Calculated properties

Calculations on a neutral Zn-on-Ga antisite in Hf6ZnGa2 (P-62m) (27-atom cell, from the pure elements) with DFT (r2SCAN) yield an E_f of 0.9 eV.
Calculations on B2Cu2HgSe8Zn3 (C2) with WC (remark: doubtful: it includes the strain energy of another functional's geometry) yield a mixing energy relative to CuHg2BSe4 and CuZn2BSe4 in the I-4 structure of 0.587 meV per atom.
With HISS, we obtain for KRb2TiCl6 (R-3) (remark: doubtful: it includes the strain energy of another functional's geometry) a mixing energy relative to K3TiCl6 and Rb3TiCl6 in the R-3 structure of -8.795 meV per atom.
Calculations on LaPd4Ga (Cmmm) with r²SCAN+SOC yield an electronic DOS in a window of about ±0.4 eV centered on the Fermi energy of 0.333 states/eV per atom.